crystal  symmetry  case  functional  remark  result  lab value
Gd11ScAl20O48  F222  -  r2SCAN  -  K_0 185 GPa  -
Ca6HfO8  Fm-3m  Zr incorporated on the Ca sublattice  r2SCAN, against HSE06's band edges  -  donor level below the CBM 0.84 eV; acceptor charge transition level referenced to the VBM 5.36 eV; ionization energy of the deepest defect level, measured from the nearer band edge 1.33 eV  -
NaSi2N3  Cmc21  -  r2SCAN+rVV10  -  theoretical bandgap 4.98 eV  -
β-NaFeO2-type MgSiN2  -  -  DD-RSH-CAM  -  theoretical DD-RSH-CAM E_g(min. direct) − E_g(fundamental) 0.46 eV  -
Ra2ZrS4  Pnma  -  r2SCAN  -  theoretical density 5.00 g/cm³; energy relative to the most stable decomposition products 88 meV/atom; cohesive energy (E_coh) 5.02 eV atom⁻¹  -
Mg4Pt2GaSi  P-6m2  -  r2SCAN+rVV10  -  theoretical density 7.09 g/cm³; energy relative to the most stable decomposition products -11 meV/atom; cohesive energy (E_coh) 4.10 eV atom⁻¹; density of states at the Fermi level 0.15 per eV per atom  -
Ru2SeS3  P21  P on S's site  the study of a defect (r2SCAN, against HSE06's band edges)  -  E_form (mid-gap Fermi level, growth conditions favoring the defect) 1.01 eV; E_form (lowest-energy defect site, midgap E_F, growth conditions favouring the defect) 1.01 eV  -
NaTl-type LiAl(110) surface  -  -  r2SCAN  -  electron work function 4.09 eV  -
Hf3Sn  I4/mmm  -  r2SCAN  -  elastic shear modulus 68 GPa; elastic modulus (E) 171 GPa  -
Sc5Pb3  P63/mcm  -  PBEsol  -  elastic shear modulus 49 GPa; elastic modulus (E) 121 GPa  -
ZrTiN2  R-3m  interstitial Be  r2SCAN  -  interstitial beryllium binding energy -3.22 eV; relaxation volume Ω_rel of an interstitial beryllium atom 8.5 Å^3; change in total magnetization of the cell upon insertion of one Be atom 0.00 μ_B  -
UNi2  P63/mmc  -  r2SCAN  -  K_0 147 GPa  -
V12CuGe3  Pmmm  -  PBEsol  -  Wulff-averaged surface energy 2.53 J/m2; degree of flatness of the equilibrium particle shape 1.003; elongation ratio of the Wulff shape 1; equilibrium crystal shape (ECS) sphericity Ψ 0.97; formation energy E_f of 5 nm NPs -0.014 eV atom⁻¹  -
rhombohedral Bi2Te3  R-3m  -  HSE06  -  theoretical bandgap 0.90 eV  band gap 0.15 eV (0 K)
Mn2Ni  Pnma  -  r2SCAN, by a search for non-collinear orders  -  net magnetisation with non-collinear spins allowed 0.00 μB per formula unit  -
Ti5Nb2O14  P42/mnm  -  r2SCAN  -  theoretical density 4.72 g/cm³; energy relative to the most stable decomposition products 13 meV/atom; cohesive energy (E_coh) 6.79 eV atom⁻¹  -
Rb2Zn3SiAs4(101) surface  C222  -  r2SCAN  on (101), next to As and Zn  DFT-r2SCAN reaction barrier for H2 dissociation starting from the free molecule and clean surface 0.762 eV; energy barrier for H2 dissociation from the molecularly adsorbed state (r²SCAN) 0.83 eV; DFT-r2SCAN transition-state energy for bond cleavage in H2 0.76 eV; DFT-r2SCAN energy of side-by-side H2 dissociation products 0.15 eV  -
ScIr3B2  P6/mmm  -  r2SCAN  the magnetic order is undecided  maximum magnetic moment on an individual atom 0.25 μ_B; spontaneous magnetization 0.00 T; magnitude of the spin polarization at the Fermi level 0.00 %; energy change from FM to the most stable non-FM ordering -1 meV per magnetic atom  -
Ca2CuAl(110) surface  Fm-3m  -  r2SCAN+rVV10  -  γ_surf 0.50 J/m2  -
Al7RhW12O48  P1  -  HSE06  -  theoretical bandgap 4.11 eV  -
Li2NiSn3O8  R-3m  -  r2SCAN+U  -  theoretical density 5.58 g/cm³; energy relative to the most stable decomposition products 9 meV/atom  -
Ti2NbO6  P42/mnm  -  r2SCAN  -  formation energy per atom -3.15 eV atom⁻¹  -
BaB4Se7  Pmn21  -  r2SCAN  -  elastic shear modulus 43 GPa; elastic modulus (E) 102 GPa  -
V6SnSi  Pm-3  -  r2SCAN  -  formation energy per atom -0.28 eV atom⁻¹  -
triclinic WO3  P-1  -  r2SCAN  -  K_0 42 GPa  WO3 (P21/c): bulk modulus 27 GPa
La3NbO7  Cmcm  -  HSE06  -  theoretical bandgap 4.35 eV  La3NbO7 (phase not stated): band gap 3.9 eV (powder)
La4Sc4BO10  C2/m  -  r2SCAN  -  volume per atom 14.3 A^3/atom  -
Ag2CdSiSe3S  Cm  Cd self-interstitial  the study of a defect (r2SCAN+rVV10, against HSE06's band edges)  -  E_form (mid-gap Fermi level, growth conditions favoring the defect) 2.29 eV; midgap interstitial formation energy E_form relative to the elemental phase 1.28 eV  -
YZr2N3  C2/m  -  r2SCAN  -  theoretical density 6.79 g/cm³; energy relative to the most stable decomposition products 17 meV/atom; cohesive energy (E_coh) 6.93 eV atom⁻¹; density of states at the Fermi level 0.26 per eV per atom  -
VMoO2  Pc  -  r2SCAN+U  -  energy to create one oxygen vacancy on a crystal facet 5.23 eV  -
Mn2Ga3(010) surface  Cmmm  -  r2SCAN  perhaps lowered by a distortion  γ_surf 1.08 J/m2  -
Zr6N(2-1-11) surface  P-31m  -  r2SCAN  -  electron work function 3.66 eV  -